Computed values

tetragonal HfGeSe (#129), face: (0 0 1)
functional: r2SCAN
relative area of the {001} form in the equilibrium morphology: 64 %